SOGGA predicts that wurtzite CdSe in P63mc (-1.5% uniaxial strain along [11-20]) has an energy relative to the unstrained structure of 0.913 meV atom⁻¹ and a uniaxial normal stress (compression negative) of -0.623 GPa.

r²SCAN gives Be2 Cd2 S3 Se1 in R3m, No. 160 (under uniaxial strain of -1.5% in the [1-100] direction, other dimensions fixed) an energy relative to the unstrained structure of 1.424 meV atom⁻¹ and a uniaxial normal stress (compression negative) of -1.518 GPa.

PET-OMAD-S (machine-learned potential) gives As2 Ba2 Sr1 in P-3m1, No. 164 ((0001) in-plane biaxial strain of -1.5%) an energy relative to the unstrained structure of 3.688 meV atom⁻¹ and a direction-averaged in-plane stress σip (positive for tension) of -1.219 GPa.

r²SCAN gives Cu2 Ga1 In1 S4 in I-4, No. 82 (-1.5% uniaxial strain parallel to [110]) an energy relative to the unstrained structure of 1.237 meV atom⁻¹ and a uniaxial normal stress (compression negative) of -1.339 GPa.

r2SCAN+D4 predicts that Ga1 In4 P3 Sb2 in R3m, No. 160 ((11-20) in-plane biaxial strain of +1.6%) has an energy relative to the unstrained structure of 4.777 meV atom⁻¹ and a direction-averaged in-plane stress σip (positive for tension) of 1.760 GPa.

PET-OMat-S (machine-learned potential) gives B11 TiAu (applied [110]–[001] shear of +1.12%) an energy relative to the unstrained structure of 0.588 meV atom⁻¹ and a shear stress τ of 0.979 GPa.

GGA-PBEsol gives Al2 As2 B1 P1 in P3m1, No. 156 ((0001) in-plane biaxial strain of -1%) an energy relative to the unstrained structure of 2.069 meV atom⁻¹ and a direction-averaged in-plane stress σip (positive for tension) of -1.740 GPa.

PET-OMat-S (machine-learned potential) predicts that Ag1 Ni2 Pd1 Sn2 in Cmmm, No. 65 (+2.4% (100) biaxial strain, out-of-plane dimension fixed) has an energy relative to the unstrained structure of 14.62 meV atom⁻¹ and a direction-averaged in-plane stress σip (positive for tension) of 5.052 GPa.